Calculated properties

We ran derived from HSE06, and from the study of a defect (r2SCAN, against HSE06's band edges) on a H interstitial defect (H<sub>i</sub>) in CdHfO<sub>3</sub> (space group #62) and found that its formation energy of H⁺ with the Fermi level at the H donor level is 1.98 eV.

We ran derived from HSE06, and from the study of a defect (r2SCAN, against HSE06's band edges) on a H interstitial defect (H<sub>i</sub>) in InBO<sub>3</sub> (space group #163) and found that its formation energy of H⁺ with the Fermi level at the H donor level is 2.30 eV.

We ran derived from HSE06, and from the study of a defect (r2SCAN, against HSE06's band edges) on a H interstitial defect (H<sub>i</sub>) in Y<sub>3</sub>Zr<sub>4</sub>O<sub>12</sub>F (space group #146) and found that its formation energy of H⁺ with the Fermi level at the H donor level is 1.94 eV.

When a H interstitial defect (H<sub>i</sub>) in Al<sub>2</sub>Ge<sub>2</sub>O<sub>7</sub> (space group #15) is calculated with derived from HSE06, and from the study of a defect (r2SCAN, against HSE06's band edges), the formation energy of H⁺ with the Fermi level at the H donor level is 2.13 eV.

When a H interstitial defect (H<sub>i</sub>) in Ba<sub>3</sub>In<sub>3</sub>Ge<sub>2</sub>TaO<sub>14</sub> (space group #143) is calculated with derived from HSE06, and from the study of a defect (r2SCAN, against HSE06's band edges), the formation energy of H⁺ with the Fermi level at the H donor level is 1.62 eV.

When a H interstitial defect (H<sub>i</sub>) in α-ZrW<sub>2</sub>O<sub>8</sub> is calculated with derived from HSE06, and from the study of a defect (r2SCAN, against HSE06's band edges), the formation energy of H⁺ with the Fermi level at the H donor level is 1.42 eV.

When a H interstitial defect (H<sub>i</sub>) in rhombohedral Zn<sub>2</sub>GeO<sub>4</sub> is calculated with derived from HSE06, and from a hydrogen-like model (on r2SCAN's band mass), and from the study of a defect (r2SCAN, against HSE06's band edges), the formation energy of H⁺ with the Fermi level at the H donor level is 1.77 eV.

We ran derived from HSE06, and from the study of a defect (r2SCAN, against HSE06's band edges, with one trapped carrier's self-interaction removed), and from the study of a defect (r2SCAN, against HSE06's band edges) on interstitial H in ilmenite NaSbO3 (space group R-3) and found that its formation energy of H⁺ with the Fermi level at the H donor level is 1.31 eV.